When monoclinic MnCrVO6 (P21, monoclinic) is calculated with r2SCAN+DMFT at 600 K with no U on the anions, the photon energy at which an insulator's absorption reaches 5 per μm by DMFT is 1.3 eV, the solar absorptance of an insulator's 200 nm film by DMFT is 72 %, the absorption coefficient at 633 nm by DMFT is 13.9 per μm and the reflectance at 633 nm by DMFT is 28 %.
We ran r2SCAN+DMFT at 600 K with no U on the anions on monoclinic NiPdO3 (C2/m, monoclinic) and found that its photon energy at which an insulator's absorption reaches 5 per μm by DMFT is 1.5 eV, its solar absorptance of a 200 nm film by DMFT is 68 %, its absorption coefficient at 633 nm by DMFT is 15.2 per μm and its reflectance at 633 nm by DMFT is 32 %.
We ran PBEsol+DMFT at 600 K with no U on the anions on rhombohedral MgFe2PdO6 (R3, rhombohedral) and found that its photon energy at which an insulator's absorption reaches 5 per μm by DMFT is 0.8 eV, its absorption coefficient at 633 nm by DMFT is 13.2 per μm, its reflectance at 633 nm by DMFT is 15 %, its gap of the paramagnet in DMFT's optics is 0.7 eV and its solar absorptance of a 200 nm film by DMFT is 89 %.
We ran r2SCAN+DMFT at 600 K with no U on the anions on LiPdCrO4 (P2/m) and found that its photon energy at which an insulator's absorption reaches 5 per μm by DMFT is 1.6 eV, its solar absorptance of a 200 nm film by DMFT is 58 %, its absorption coefficient at 633 nm by DMFT is 11.6 per μm and its reflectance at 633 nm by DMFT is 24 %.
We ran r2SCAN+DMFT at 600 K with no U on the anions on orthorhombic HgNiMn2O6 (Cmcm, orthorhombic) and found that its photon energy at which an insulator's absorption reaches 5 per μm by DMFT is 1.8 eV, its solar absorptance of a 200 nm film by DMFT is 46 %, its absorption coefficient at 633 nm by DMFT is 8.3 per μm, its reflectance at 633 nm by DMFT is 23 % and its gap of the paramagnet in DMFT's optics is 1.4 eV.
When triclinic Fe9O10 (P-1, triclinic) is calculated with PBEsol+DMFT at 600 K with no U on the anions (remark: with a gap that is probably too wide), the photon energy at which an insulator's absorption reaches 5 per μm by DMFT is 3.5 eV, the absorption coefficient at 633 nm by DMFT is 0.0 per μm, the reflectance at 633 nm by DMFT is 12 %, the gap of the paramagnet in DMFT's optics is 2.0 eV and the solar absorptance of an insulator's 200 nm film by DMFT is 5 %.
We ran PBEsol+DMFT at 600 K with no U on the anions on orthorhombic MnFe2O5 (Pnnm, orthorhombic) and found that its photon energy at which an insulator's absorption reaches 5 per μm by DMFT is 1.5 eV, its absorption coefficient at 633 nm by DMFT is 8.9 per μm, its reflectance at 633 nm by DMFT is 19 %, its gap of the paramagnet in DMFT's optics is 1.0 eV and its solar absorptance of a 200 nm film by DMFT is 61 %.
We ran r2SCAN+DMFT at 600 K with no U on the anions on monoclinic VWO4 (C2/m, monoclinic) and found that its photon energy at which an insulator's absorption reaches 5 per μm by DMFT is 1.3 eV, its solar absorptance of an insulator's 200 nm film by DMFT is 74 %, its absorption coefficient at 633 nm by DMFT is 13.4 per μm and its reflectance at 633 nm by DMFT is 21 %.